Simulation summary

DFT (LDA) predicts that ordered Ge0.125Si0.875 (Cm) (+1.6% biaxial strain in the (010) plane) has a directionally averaged hole effective mass (harmonic mean) of 0.194 m0. DFT-PBEsol gives B8 AlAs (+2% biaxial strain in the (0001) plane, other dimensions held) a density of states within about 0.2 eV of the Fermi energy of 0.200 states/eV per atom, a mean Fermi speed of 6.956 10⁵ m/s, an E_strained − E_unstrained of 8.208 meV per atom and a ⟨σ_∥⟩ (tension positive) of 3.611 GPa.